{"compound": "a-InGaZnO4", "system": "O atom (bonded to 1 In, 2 Ga and 1 Zn; 2.85 Å from the defect) at an O vacancy holding two H (charge +2; as one H on metal and a hydroxyl; the missing O was bonded to 1 In, 1 Ga and 1 Zn; nearest metals Zn at 1.9 Å, Ga at 2.0 Å, In at 2.5 Å, Ga at 2.7 Å and Ga at 3.1 Å)", "method": "r2SCAN", "remark": "such values missed their lab check; a learned potential made the glass", "¹⁷O C_Q [MHz]": 3.54, "asymmetry ηQ of the quadrupole coupling tensor": 0.83}